First-principles data

Crystal & Space group & System & Theory & Remark & S (600 K, doping 1e+18 cm⁻³) [μV K⁻¹] & S (600 K, doping 1e+19 cm⁻³) [μV K⁻¹] & S (600 K, doping 1e+20 cm⁻³) [μV K⁻¹] & S (600 K, doping 1e+21 cm⁻³) [μV K⁻¹] \\
\hline
monoclinic As2Se3 & P21/c & electrons & HSE06 + SOC & - & -688 & -490 & -293 & -103 \\
LiYS2 & R-3m & electrons & HSE06 + SOC & - & -604 & -407 & -216 & -71 \\
Al$_2$SnS$_4$ & Cccm, No. 66 & electron carriers & HSE06 + SOC & - & -590 & -393 & -208 & -99 \\
alpha-AlF$_3$ & R$\bar{3}$c, No. 167 & holes & r2SCAN + SOC & The holes are so heavy that they may hop rather than move in bands, which the calculation assumes & 890 & 692 & 494 & 296 \\
AgNO$_3$ & R3c, No. 161 & holes & HSE06 + SOC & - & 848 & 649 & 451 & 253 \\
NaCl-type TmSb & - & electron carriers & HSE06 & - & -9 & -10 & -11 & -16 \\
MgHgSi$_2$P$_4$ & I$\bar{4}$, No. 82 & electron carriers & HSE06 + SOC & - & -523 & -329 & -174 & -82 \\
Li$_3$RhH$_4$ & Cmcm, No. 63 & holes & HSE06 + SOC & - & 732 & 534 & 335 & 132 \\